First-principles data

| Crystal | Space group | System | Theory | Remark | Magnetization M [μB per atom] |
|---|---|---|---|---|---|
| V3Mn3Sn2 | Pm | - | PBE | doubtful | 0.50 |
| europium nickel arsenide (EuNi2As2) | I4/mmm | +1.6% equibiaxial strain in (001) | PBE | - | 1.36 |
| rubidium manganese telluride (RbMnTe2) | I-4m2 | - | PBE | - | 1.00 |
| titanium iron germanide (Ti3Fe2Ge) | Fd-3m | - | PBE | - | 0.00 |